HSE06 run on HgCd2ZnSe4 (I-42m) finished: net magnetic moment μ = 0.00 μ_B/atom
r2SCAN run on AgCdAsS3 (P4322) finished: net magnetic moment μ = 0.00 μ_B/atom
PBEsol run on hexagonal WMo₃N₄ (P6₃mc, No. 186) finished: net magnetic moment μ = 0.00 μ_B/atom
r2SCAN run on IrPd12Au3Sb16 (P-3m1) finished: net magnetic moment μ = 0.00 μ_B/atom
PBEsol run on orthorhombic TaVBC (Cmcm, No. 63) finished: net magnetic moment μ = 0.00 μ_B/atom
HSEsol run on Cs12Ag6Bi5AuCl36 (C2/m) finished: net magnetic moment μ = 0.00 μ_B/atom
r²SCAN+rVV10 run on monoclinic CsW₂O₆F (C2, No. 5) finished: net magnetic moment μ = 0.00 μ_B/atom
r2SCAN run on rhombohedral MgHg₂O₂ (R-3m, No. 166) finished: net magnetic moment μ = 0.00 μ_B/atom
r2SCAN run on orthorhombic Ba₂PtAu₂ (Amm2, No. 38) finished: net magnetic moment μ = 0.00 μ_B/atom
r²SCAN+U run on monoclinic KLi₈CuCo₅Si₅O₂₀ (Pc, No. 7) finished: net magnetic moment μ = 0.00 μ_B/atom
HSE06 run on Ba7BiCu4Ir4O24 (P1) (remark: the magnetic order is undecided) finished: net magnetic moment μ = 0.03 μ_B/atom
r2SCAN run on Sc6Zr2WC8 (P-31m) finished: net magnetic moment μ = 0.00 μ_B/atom
r²SCAN+rVV10 run on rhombohedral Pb₂₁CoV₆O₂₈(PO₄)₇ (R3, No. 146) finished: net magnetic moment μ = 0.00 μ_B/atom
r2SCAN run on tetragonal BaFe₂As₂ (I4/mmm, No. 139) finished: net magnetic moment μ = 0.00 μ_B/atom
r²SCAN+rVV10 run on Si2O3Cl2 (I-42d) finished: net magnetic moment μ = 0.00 μ_B/atom
HSE06 run on Cs2MgSiS4 (Fddd) finished: net magnetic moment μ = 0.00 μ_B/atom
r²SCAN+U run on orthorhombic CaMnGeO₄ (Pnma, No. 62) finished: net magnetic moment μ = 0.00 μ_B/atom
r2SCAN run on hexagonal GaAl₃N₄ (P6₃mc, No. 186) finished: net magnetic moment μ = 0.00 μ_B/atom
r2SCAN run on hexagonal Mg₂Zr₃Sn₃N (P6₃/mcm, No. 193) finished: net magnetic moment μ = 0.00 μ_B/atom
r²SCAN+rVV10 run on LaAsTe (Pnma) finished: net magnetic moment μ = 0.00 μ_B/atom
r²SCAN+rVV10 run on CaAl4SnSi4O16 (P-3) finished: net magnetic moment μ = 0.00 μ_B/atom
r²SCAN+rVV10 run on Sr9Bi2Te6 (P-1) finished: net magnetic moment μ = 0.00 μ_B/atom
r2SCAN run on monoclinic VRh₄Cu₃ (C2/m, No. 12) finished: net magnetic moment μ = 0.00 μ_B/atom
r2SCAN run on rhombohedral TiPt₆Sb (R-3m, No. 166) finished: net magnetic moment μ = 0.00 μ_B/atom
PBEsol run on orthorhombic Zr₄BN (Imma, No. 74) finished: net magnetic moment μ = 0.00 μ_B/atom
r²SCAN+rVV10 run on tetragonal VO(AsO₄) (P4₂/mbc, No. 135) finished: net magnetic moment μ = 0.00 μ_B/atom
r2SCAN run on hexagonal KNbMo₂Se₆ (P-62m, No. 189) finished: net magnetic moment μ = 0.00 μ_B/atom
r²SCAN+rVV10 run on hexagonal NbSe₂ (P6₃/mmc, No. 194) finished: net magnetic moment μ = 0.00 μ_B/atom
r2SCAN run on Hf3Si4AsTe (Amm2) finished: net magnetic moment μ = 0.00 μ_B/atom
HSE06 run on monoclinic Ba₂SrUO₆ (P2₁/c, No. 14) finished: net magnetic moment μ = 0.00 μ_B/atom
r2SCAN run on tetragonal La₄AlBiTe₂ (P4/mmm, No. 123) finished: net magnetic moment μ = 0.00 μ_B/atom
r²SCAN+rVV10 run on hexagonal RbKSe₂ (P-62m, No. 189) finished: net magnetic moment μ = 0.00 μ_B/atom